DFT results

At the DFT-PBEsol level, the (10-10) surface of Pd2NiAu in R-3m (4.8 Å film) shows an E$_{surf}$ of 1.70 J m⁻².